2H-aluminum nitride, nitrogen self-interstitial (N$_\text{i}$), charge +2, spin 1/2, about C1 symmetry, nucleus: Al with 4 N at 1.82 to 1.93 Å, 1.93 Å from the atom with the most spin by r²SCAN on HSE06 geometries → quadrupole coupling eQVzz/h of ²⁷Al 19.8 MHz, net spin on the atom (in its Voronoi cell) 0.009 electrons
theta-alumina in C2/m, vacancy-vacancy pair (V$_\text{O}$–V$_\text{Al}$), charge -2, spin 1/2, on the Al site with 4 O at a mean 1.77 Å and the O site with 3 Al at a mean 1.83 Å, about Cs symmetry, nucleus: Al with 5 O at 1.85 to 1.99 Å, with the most spin, mean of 2 alike by HSE06 → quadrupole coupling eQVzz/h of ²⁷Al 5.87 MHz, field-gradient asymmetry η 0.46, net spin on the atom (in its Voronoi cell) 0.303 electrons, net s spin on the atom (in its PAW sphere) 0.034 electrons, net p spin on the atom (in its PAW sphere) 0.043 electrons, net d spin on the atom (in its PAW sphere) 0.013 electrons